{"formula": "aqueous [Hf(C4H3O6)(H2O)5]⁺", "case": "dodecahedral, singlet, ligand bound by 1 alcohol O and 2 carboxyl O, protonated at alcohol O; ligand, in any protonation state: L-tartrate", "xc": "B3LYP-D4/C-PCM with 12 explicit outer waters", "⟨r(Hf–O_alc)⟩ [Å]": 2.099, "dav(Hf–O_carboxyl) [Å]": 2.226, "mean hafnium–oxygen distance for inner-sphere water ligands [Å]": 2.246, "number of hydrogen bonds accepted from the solute by outer-shell water molecules": 10, "number of hydrogen bonds donated to the solute by outer-shell water molecules": 5}
{"formula": "amorphous In-Zn mixed oxide with a molar In-to-Zn ratio of 1:3", "case": "Zn atom (bonded to 3 O and 1 H; to 4 O without the defect; 1.68 Å from the defect) at interstitial H (charge -1; as H on metal; nearest metals Zn at 1.6 Å, Zn at 1.7 Å, Zn at 2.7 Å, In at 2.9 Å and Zn at 3.2 Å)", "xc": "HSE06 on r2SCAN geometries", "remark": "such values missed their lab check; a learned potential made the glass; usually not the lowest form at this charge; includes a lasting rearrangement of the glass", "⁶⁷Zn quadrupolar coupling constant C_Q [MHz]": 51.2}
{"formula": "amorphous Al2O3 with 7.2 OH per nm²", "case": "C atom (bonded to 3 H and N; one of 4 alike) of intact adsorbed Zr(NEtMe)4, coverage 0.45 per nm²", "xc": "HSE06 ΔSCF on r2SCAN+rVV10 geometries", "remark": "its lab check passed, but had no case like this; one small patch, and a learned potential made the glass; the surface is metastable, as it has a lower form; at best metastable, as a reacted form is lower; a bond of the surface opens", "EB(C 1s) (adsorbate-free surface E_vac = 0, calibrated to one experimental line) [eV]": 290.56}
{"formula": "amorphous In-Ga mixed oxide with a molar In-to-Ga ratio of 1:2", "case": "Ga atom (bonded to 4 O; to 5 O without the defect; 1.93 Å from the defect) at an O vacancy (charge +2; the missing O was bonded to 3 Ga; nearest metals Ga at 1.9 Å, Ga at 2.2 Å, Ga at 2.6 Å, In at 2.8 Å and Ga at 3.1 Å)", "xc": "r2SCAN", "remark": "not checked against measurements; a learned potential made the glass; includes a lasting rearrangement of the glass; without the cell's charged background, about 0.2 eV higher per unit of positive charge; with the core hole its sign may differ", "initial-state Ga 1s binding energy relative to the average for gallium in the defect-free film [eV]": 0.20, "Ga 1s binding energy shift in the initial-state approximation, relative to the same atom without the defect [eV]": 0.09}
{"formula": "alpha-quartz SiO2", "sg": "P3_221, no. 154", "case": "K-Al pair (K_i–Al_Si), charge-state-specific ground-state geometry", "xc": "HSE06", "remark": "the supercell may bias an open shell's anisotropy; depends on the cell's size; not checked against measurements", "formation energy shift per percent of tensile biaxial (001) strain, q = +1, at EF = EV [meV/%]": -186, "strain derivative of the defect formation energy for uniaxial stress along [100] (tensile strain positive), charge state +1, EF at the VBM, minimum over defect orientations [meV/%]": -122, "formation energy change per unit tensile strain under [100] uniaxial stress, highest value over orientations, q = +1, EF at the valence band maximum [meV/%]": -33}
{"formula": "Al diffusion along the Σ5 (001) twist grain boundary in fcc Rh", "xc": "PBEsol", "remark": "the same calculation in r2SCAN missed its lab check", "energy of substitutional Al above the most favourable Al configuration there [eV]": 0.00, "substitutional aluminum–rhodium vacancy pair energy relative to the most stable aluminum state there [eV]": 1.21, "ΔE of the Al interstitial or interstitialcy vs. the most stable Al configuration there [eV]": 1.41}
{"formula": "ordered Mg0.25Zn0.75Se", "sg": "P-43m, no. 215", "case": "Fe incorporated on the Mg sublattice (Fe_Mg), ordered alloy", "xc": "DD-RSH-CAM", "remark": "this method missed its lab check on levels", "no-phonon line energy for electron trapping by the defect in charge state +1 [eV]": 2.55, "dFC (electron capture, initial charge state +1) [eV]": 0.31, "average phonon energy for electron capture in charge state +1 [meV]": 26, "lower bound on the Huang–Rhys factor S for electron capture in charge state +1": 12.1, "classical electron capture barrier for charge state +1 [eV]": 4.03, "luminescence band maximum for radiative capture of an electron by the defect with charge +1 [eV]": 2.24}
{"formula": "CH2CN/NiSi(111) adsorption system (Ni/Si-terminated, 2.6 Ni/nm² preadsorbed)", "case": "1.16 nm² surface supercell", "xc": "rev-vdW-DF2", "net charge of the adsorbed species by Bader analysis [e]": -2.11, "work-function difference between the surface with and without the adsorbate [eV]": -0.20, "highest harmonic vibrational frequency of the adsorbate [cm⁻¹]": 3108}
{"formula": "In_Mg-doped MgZnO2 (Pmc21) at 12.5% site fraction, 2.6×10²¹ In/cm³", "case": "chemically ordered alloy, periodic neutral impurities, r2SCAN lattice of the undoped host, spin-orbit coupling neglected", "xc": "HSE06 on r2SCAN geometries", "remark": "this method missed its lab check", "m_opt,a of the pristine host under rigid-band electron doping to the same carrier concentration [m₀]": 0.567, "electron optical effective mass along b from the rigid bands of the pristine host at equal carrier density [m₀]": 0.584, "electron optical mass parallel to c for the rigid-band host at equal carrier concentration [m₀]": 0.574}
{"formula": "amorphous In-Ga-Zn oxide (In:Ga:Zn = 2:1:3)", "case": "Zn atom (bonded to 4 O; 2.39 Å from the defect) at interstitial H (charge +1; as a hydroxyl; nearest metals Zn at 2.4 Å, Zn at 2.4 Å, In at 2.5 Å, In at 2.6 Å and In at 2.7 Å)", "xc": "r2SCAN", "remark": "not checked against measurements; a learned potential made the glass; without the cell's charged background, about 0.2 eV higher per unit of positive charge; with the core hole its sign may differ", "initial-state Zn 1s binding energy relative to the average for zinc in the defect-free film [eV]": 0.32, "Zn 1s binding energy shift in the initial-state approximation, relative to the same atom without the defect [eV]": 0.03}
{"formula": "amorphous In-Zn mixed oxide with a molar In-to-Zn ratio of 1:5", "case": "O atom (bonded to 4 Zn; 3.87 Å from the defect) at interstitial H (charge -1; as a hydroxyl; nearest metals Zn at 2.3 Å, Zn at 2.3 Å, Zn at 2.5 Å, Zn at 2.5 Å and In at 2.6 Å)", "xc": "LAK on r2SCAN geometries", "remark": "such values missed their lab check; a learned potential made the glass; it may ionize in a larger cell; metals trap two of the electrons, and in HSE06 such forms are almost never as stable as charge +1", "¹⁷O NMR quadrupolar coupling parameter C_Q [MHz]": -1.85}
{"formula": "a single W adatom on graphene", "xc": "transition-state theory on rev-vdW-DF2 with r2SCAN+rVV10's prefactor", "remark": "the same calculation in r2SCAN+rVV10 missed its lab check on barriers; the saddle is unconfirmed; assumes that the spin changes freely along the path; functionals disagree on its spin; only a scale, as the barrier is under 3 kT", "Γ_hop per path in the easiest direction at 25 °C [s⁻¹]": 4.1e+10, "Γ_hop per path in the easiest direction at 100 °C [s⁻¹]": 7.1e+10, "Γ_hop per path in the easiest direction at 250 °C [s⁻¹]": 1.4e+11, "Γ_hop per path in the easiest direction at 400 °C [s⁻¹]": 1.9e+11}